{"compound": "Mg4Zn2CoNiF16", "space_group": "P-1", "method": "SevenNet-0 (machine-learned potential)", "transverse elastic wave velocity in the polycrystal [km/s]": 3.060, "Debye temperature from elastic constants [K]": 449.5}
{"compound": "tetragonal Nb3Au2", "space_group": "I4/mmm, #139", "system": "Ge_Au center, 1 out of 10", "method": "r²SCAN", "energy of substitution [eV]": 0.28}
{"compound": "InGa2B2P5", "space_group": "R3m", "system": "(11-20) surface, 3.6 Å film", "method": "HSE", "calculated Eg (direct) [eV]": 2.329}
{"compound": "cubic HfFeRhAl", "space_group": "F-43m, #216", "system": "(110) surface, 10.8 Å thin film", "method": "r²SCAN", "remark": "doubtful: it includes the strain energy of another functional's geometry", "surface energy γ [J/m^2]": 2.24}
{"compound": "hexagonal ZrSe2", "space_group": "P63/mmc, #194", "system": "V_Zr[0] center (site 1 of 2), supercell of 36 atoms, under selenium-rich conditions", "method": "r2SCAN+D3(BJ)", "E_form [eV]": 2.44}
{"compound": "monoclinic Hf6ZrN7", "space_group": "C2/m, #12", "system": "S_N center (site 3 of 4), 1 out of 21", "method": "HSE03", "electronic density of states near the Fermi level (within about 0.4 eV) [states/eV per atom]": 0.281}
{"compound": "hexagonal FeNi2", "space_group": "P-62m, #189", "system": "(10-10) surface, 5.9 Å thin film", "method": "PET-OMat-S (machine-learned potential)", "surface energy γ [J/m^2]": 2.18}
{"compound": "triclinic Sc5SiTe5", "space_group": "P-1, #2", "system": "Sc_Te[0] center (site 1 of 3), 33 atoms/cell", "method": "HSE03", "electronic density of states near the Fermi level (within about 0.4 eV) [states/eV per atom]": 0.401}